First-principles data

Task: estimate the PBE result for In2ScYN4 (C2).
Answer: energy per atom referenced to the Pmm2-ordered phase with 46% unlike pairs 9.199 meV/atom

Q: What does PBE give for Mo2ZrHfN4 (C2) (remark: doubtful: it includes the strain energy of another functional's geometry)?
A: The energy per atom referenced to the Pmm2-ordered phase with 46% unlike pairs is -130.7 meV/atom.

Q: What does PBEsol0 give for YScAl2N4 (C2) (remark: doubtful: it includes the strain energy of another functional's geometry)?
A: The energy per atom referenced to the Pmm2-ordered phase with 46% unlike pairs is 14.40 meV/atom.